Computed values

the gas-phase ligand exchange SiCl(CH3)3 + AlCl3 → SiCl2(CH3)2 + Al(CH3)Cl2 by ωB97M-V//ωB97X-D3(BJ) (remark: not checked against measurements) → H(TS) − H(separated reactants) at 298 K on the singlet (S = 0) surface 124.6 kJ mol⁻¹
fivefold-coordinated site on GaF₃(011̄2), reaction GaI* + F* + HI(g) → GaI2* + HF(g) at a top Ga atom (originally bonded to 5 F), cell area 2.01 nm² by r2SCAN+rVV10 (remark: not checked against measurements; a state may be metastable) → ΔE of ligand uptake 0.11 eV